Computed values

Formula & Symmetry & Case & Method & Remark & Result \\
\hline
ReS6W2 & - & 2D sheet & BLYP & - & formation energy per atom -0.7 eV per atom \\
orthorhombic SnPbGe$_{2}$ & Pmn2$_{1}$ & biaxial ε$_{∥}$ = -2%, (001) plane & DFT-PBE & - & mean density of states in a window of roughly ±0.2 eV centred on E$_{F}$ 0.121 states/eV per atom; strain energy per atom 4.989 meV per atom; half-trace of the in-plane stress tensor (compression negative) -1.321 GPa \\
VRu2NiSi4 & Pm & on the lattice of HfRu2NiSi4 & DFT-r2SCAN & - & net magnetization 0.2 μB/atom \\
hexagonal MoReTe$_{4}$ & P-6m2 & external pressure of 1 GPa & DFT-PBE & doubtful & net magnetization 0.1 μB/atom \\